{"compound": "NbAu", "space_group": "P4/nmm", "system": "(101) surface", "method": "r2SCAN", "surface energy [J m⁻²]": 1.81}
{"compound": "AgAu", "space_group": "R-3m", "system": "(10-11) surface", "method": "r2SCAN", "surface energy [J m⁻²]": 1.04}
{"compound": "cubic Sr2AuBi(331) surface", "space_group": "Fm-3m, cubic", "method": "r2SCAN", "surface energy [J m⁻²]": 0.54}
{"compound": "hexagonal BaTcO3(10-11) surface", "method": "r2SCAN", "remark": "may be polar", "surface energy [J m⁻²]": 1.28}
{"compound": "tetragonal FeCo8(301) surface", "space_group": "I4/mmm, tetragonal", "method": "r2SCAN", "surface energy [J m⁻²]": 2.42}
{"compound": "Ni7O8", "space_group": "Fm-3m", "system": "(100) surface", "method": "r2SCAN+U", "surface energy [J m⁻²]": 1.22}
{"compound": "ScAsO3", "space_group": "R3m", "system": "(10-11) surface", "method": "r2SCAN", "surface energy [J m⁻²]": 0.81}
{"compound": "monoclinic Ba3RuO6(001) surface", "space_group": "P21/c, monoclinic", "method": "r2SCAN", "surface energy [J m⁻²]": 0.59}